Computed values

With DFT-HSE06, we obtain for Li₇Ta₇WO₂₄ (R3) a calculated band gap Eg of 4.8 eV.
With DFT-HSE06, we obtain for K₂LiYH₆ (Fm3̄m) a calculated band gap Eg of 3.5 eV.